Calculated properties

PBE+D3(BJ) gives a free-standing 2D crystal of InSbSTe₂ (No. 160) (2L) (remark: doubtful) an electron affinity of 5.4 eV.
vdW-DF-cx predicts that a free-standing 2D crystal of MoSSe (No. 164) (1 ML) (remark: doubtful) has an electron affinity of 4.5 eV.
GGA-PBEsol gives the In₅P₄As (100) surface (No. 44) (d_slab = 6.4 Å) an electron affinity of 4.4 eV.
GGA-PBEsol gives a (112̄0)-oriented surface of aluminum(III) oxide (Al₂O₃) (No. 148) (d_slab = 7.2 Å) an electron affinity of 3.7 eV. As measured, Al2O3 (amorphous) has an electron affinity of 3 eV.